DFT results

Within GGA-PBE, rhombohedral Fe3GaO6 in R3, no. 146 (+0.5% (0001) biaxial strain) is found to have a perpendicular strain ε_⊥ along the (0001) normal of -0.434 %.

Within GGA-PBEsol, rhombohedral Sb (+1% (0001) biaxial strain) is found to have a perpendicular strain ε_⊥ along the (0001) normal of -1.022 %.

Within GGA-PBEsol, rhombohedral Pt3NiAl4 in R3, no. 146 (+0.5% (0001) biaxial strain) is found to have a perpendicular strain ε_⊥ along the (0001) normal of -0.456 %.

Within GGA-PBEsol, YSc4N5 in R-3m (-4.5% biaxial strain in the (0001) plane) is found to have a perpendicular strain ε_⊥ along the (0001) normal of 2.181 %.

Within r²SCAN, rhombohedral In3GaS6 in R3, no. 146 (-3% (0001) biaxial strain) is found to have a perpendicular strain ε_⊥ along the (0001) normal of 2.494 %.

Within GGA-PBEsol, rhombohedral Al5BN6 in R3, no. 146 (-0.5% (0001) biaxial strain) is found to have a perpendicular strain ε_⊥ along the (0001) normal of 0.308 %.

Within GGA-PBEsol, Cd2Zn3S5 in R3m (+1.2% biaxial strain in the (0001) plane) is found to have a perpendicular strain ε_⊥ along the (0001) normal of -0.877 %.

Within GGA-PBEsol, rhombohedral BaAl2B2O7 in R32, no. 155 (+3% (0001) biaxial strain) is found to have a perpendicular strain ε_⊥ along the (0001) normal of -3.085 %.

Within GGA-PBE, trigonal Rb2PdC2 in P-3m1, no. 164 (-0.75% (0001) biaxial strain) is found to have a perpendicular strain ε_⊥ along the (0001) normal of 0.066 %.

Within PBE+D3(BJ), trigonal MgCdPI in P3m1, no. 156 (+0.5% (0001) biaxial strain) is found to have a perpendicular strain ε_⊥ along the (0001) normal of -0.271 %.

rhombohedral Li8HfO6 in R-3, no. 148 (+1.6% (0001) biaxial strain) was studied in GGA-PBEsol, where its perpendicular strain ε_⊥ along the (0001) normal equals -0.933 %.

trigonal NbWMo in P3m1, no. 156 (-3% (0001) biaxial strain) was studied in GGA-PBEsol, where its perpendicular strain ε_⊥ along the (0001) normal equals 3.797 %.

trigonal Sc2GaN3 in P-3m1, no. 164 (-2.25% (0001) biaxial strain) was studied in GGA-PBE, where its perpendicular strain ε_⊥ along the (0001) normal equals 1.000 %.

trigonal In2AlSbAs2 in P3m1, no. 156 (+1.6% (0001) biaxial strain) was studied in GGA-PBEsol, where its perpendicular strain ε_⊥ along the (0001) normal equals -0.945 %.

Within GGA-PBE, CoAgAl in P3m1 (+0.8% biaxial strain in the (0001) plane) is found to have a perpendicular strain ε_⊥ along the (0001) normal of -0.682 %.

rhombohedral Sc2In2AlN5 in R3m, no. 160 (-0.8% (0001) biaxial strain) was studied in GGA-PBEsol, where its perpendicular strain ε_⊥ along the (0001) normal equals 0.386 %.

rhombohedral CrTiSiN in R3m, no. 160 (-1% (0001) biaxial strain) was studied in GGA-PBEsol, where its perpendicular strain ε_⊥ along the (0001) normal equals 0.859 %.

Within GGA-PBE, trigonal CsAg3O2 in P-3m1, no. 164 (+1.6% (0001) biaxial strain) is found to have a perpendicular strain ε_⊥ along the (0001) normal of -1.481 %.

trigonal YbMg2Sb2 in P-3m1, no. 164 (+0.75% (0001) biaxial strain) was studied in GGA-PBEsol, where its perpendicular strain ε_⊥ along the (0001) normal equals -0.452 %.

Within PBE+D3(BJ), Te-I (+0.8% (0001) biaxial strain) is found to have a perpendicular strain ε_⊥ along the (0001) normal of -0.611 %.

Ru2B3 in P63/mmc (-0.5% biaxial strain in the (0001) plane) was studied in GGA-PBEsol, where its perpendicular strain ε_⊥ along the (0001) normal equals 0.208 %.

Within GGA-PBEsol, RbKSn2O3 in R-3m (-1% biaxial strain in the (0001) plane) is found to have a perpendicular strain ε_⊥ along the (0001) normal of 0.231 %.

Within PBE+D3(BJ), trigonal WMo2ReS8 in P3m1, no. 156 (+0.75% (0001) biaxial strain) is found to have a perpendicular strain ε_⊥ along the (0001) normal of -0.338 %.

hexagonal Ga2TeSe in P-6m2, no. 187 (-1.2% (0001) biaxial strain) was studied in PBE+D3(BJ), where its perpendicular strain ε_⊥ along the (0001) normal equals 0.832 %.

Within r²SCAN, trigonal Ti5TaAl2C4 in P3m1, no. 156 (+1.2% (0001) biaxial strain) is found to have a perpendicular strain ε_⊥ along the (0001) normal of -0.614 %.

trigonal Si3C2Sn in P3m1, no. 156 (-1.2% (0001) biaxial strain) was studied in GGA-PBE, where its perpendicular strain ε_⊥ along the (0001) normal equals 0.550 %.

GaAlN2 in R-3m (-2% biaxial strain in the (0001) plane) was studied in GGA-PBEsol, where its perpendicular strain ε_⊥ along the (0001) normal equals 0.541 %.

Within GGA-PBEsol, rhombohedral Zr3NbC4 in R-3m, no. 166 (-1% (0001) biaxial strain) is found to have a perpendicular strain ε_⊥ along the (0001) normal of 0.610 %.

rhombohedral Ga5AlN6 in R3, no. 146 (-0.8% (0001) biaxial strain) was studied in r²SCAN, where its perpendicular strain ε_⊥ along the (0001) normal equals 0.390 %.

Within GGA-PBEsol, Al2NP in R3m (-1.2% biaxial strain in the (0001) plane) is found to have a perpendicular strain ε_⊥ along the (0001) normal of 0.612 %.

Within GGA-PBEsol, rhombohedral Y2Sc2InN5 in R3m, no. 160 (+0.5% (0001) biaxial strain) is found to have a perpendicular strain ε_⊥ along the (0001) normal of -0.270 %.

rhombohedral Al2SbAs in R3m, no. 160 (-1.6% (0001) biaxial strain) was studied in GGA-PBE, where its perpendicular strain ε_⊥ along the (0001) normal equals 0.814 %.